DFT results

formula; space group; method; remark; energy relative to the Fm-3m structure [meV/atom]
anticotunnite Na₂S; -; PBEsol; -; 29.69
K₂SnCl₆ (potassium tin chloride); P2₁/c, No. 14; PBE; -; -13.62
BaSrZr₂O₆ (barium strontium zirconium oxide); Amm2, No. 38; PBEsol; -; -3.12
ZrS₂ (zirconium sulfide); P6₃/mmc, No. 194; TPSS; doubtful: it includes the strain energy of another functional's geometry; -63.56
intermetallic Li₃La; Pm3̄m, No. 221; PET-OMat-S (machine-learned potential); -; 76.97